First-principles data

r²SCAN+D3(BJ) predicts that Cs2CAs2 in C2/m (remark: doubtful) has a conduction-band effective mass of 1.20 m₀.
mBJ predicts that LiBC (lithium borocarbide) in P6_3/mmc has a conduction-band effective mass of 0.25 m₀.
MS1 gives Ba2Sr2SeSTe2 in Pm (m/n superlattice, m = 2, n = 2) (remark: doubtful) a conduction-band effective mass of 0.42 m₀.
DFT (PBEsol) predicts that Zn2SeS in P-4m2 (m/n superlattice, m = 4, n = 4) has a conduction-band effective mass of 0.13 m₀.
DFT (r2SCAN) gives ZnGa2S4 (zinc thiogallate) in P-42m a conduction-band effective mass of 0.23 m₀.
DFT (LDA) predicts that Ba2CPNIBr in Cm (m/n superlattice, m = 1, n = 1) has a conduction-band effective mass of 1.71 m₀.
GLLB-SC predicts that Ca2MgBeSb2H2 in P3m1 (m/n superlattice, m = 1, n = 1) has a conduction-band effective mass of 0.35 m₀.
DFT (r2SCAN) predicts that SnGeSTe in R3m has a conduction-band effective mass of 0.23 m₀.
TASK gives BaAlSnH in P3m1 a conduction-band effective mass of 0.34 m₀.
TASK gives Ag2Au2SnGeO4 in C2 (m/n superlattice, m = 1, n = 1) (remark: doubtful) a conduction-band effective mass of 0.58 m₀.
Experimentally, SnO2 (P42/mnm) has an electron mass of 0.3 m_e (density-of-states). hybrid DFT (HSE06) gives rutile tin dioxide a conduction-band effective mass of 0.23 m₀.
DFT (r2SCAN) predicts that LiHg2InS4 in I-4 has a conduction-band effective mass of 0.18 m₀.
DFT (r2SCAN) predicts that KCuC2 in P4_2/mmc has a conduction-band effective mass of 0.38 m₀.
HLE17 gives chalcopyrite zinc silicon arsenide in I-42d a conduction-band effective mass of 0.09 m₀.
DFT (r2SCAN) gives Rh2PtTi2Al2 in R3m (1 + 1 superlattice) a conduction-band effective mass of 1.35 m₀.
TM predicts that MgAlGaSe4 in P222 (m/n superlattice, m = 1, n = 1) has a conduction-band effective mass of 0.22 m₀.
hybrid DFT (HSE06) gives LaAgCdP2 in P3m1 a conduction-band effective mass of 0.38 m₀.
hybrid DFT (HSE06) predicts that CaO2 (calcium peroxide) in I4/mmm has a conduction-band effective mass of 0.68 m₀.
MGGAC predicts that M-yttrium niobate (remark: doubtful) has a conduction-band effective mass of 1.62 m₀.
WC predicts that delafossite silver indium oxide in R-3m (remark: doubtful: the gap is so narrow that the bands may be inverted) has a conduction-band effective mass of 0.27 m₀.
r²SCAN+D3(BJ) gives TiSeHBr in R3m a conduction-band effective mass of 1.24 m₀.
SCAN gives Ag2AlGaS4 in P2221 (2 + 2 superlattice) a conduction-band effective mass of 0.21 m₀.
DFT (PBEsol) predicts that BaCaSeTe in P2_1/m (remark: doubtful) has a conduction-band effective mass of 0.37 m₀.
DFT (r2SCAN) gives Y2CS in R3m a conduction-band effective mass of 0.29 m₀.
DFT (PBEsol) predicts that ZrSnSe4 in I-4 has a conduction-band effective mass of 0.68 m₀.
rSCAN predicts that BaSrC4 in Cm (m/n superlattice, m = 1, n = 1) has a conduction-band effective mass of 0.54 m₀.
rVV10 predicts that ZnCdC2N4 in R-3m (m/n superlattice, m = 1, n = 1) has a conduction-band effective mass of 0.65 m₀.
DFT (PBEsol) predicts that BaCaZrPbO6 in C2/m (2 + 2 superlattice) has a conduction-band effective mass of 0.51 m₀.
r²SCAN+D3(BJ) predicts that MoTaO4 in P2/m has a conduction-band effective mass of 0.89 m₀.
PBEsol+D3(BJ) predicts that chalcopyrite magnesium silicon phosphide has a conduction-band effective mass of 0.34 m₀.
hybrid DFT (HSE06) predicts that AgAlGaS3Br in Cm (1 + 1 superlattice) has a conduction-band effective mass of 0.25 m₀.
r²SCAN+D3(BJ) predicts that CuAgC4N6 in C2/m (1 + 1 superlattice) has a conduction-band effective mass of 0.39 m₀.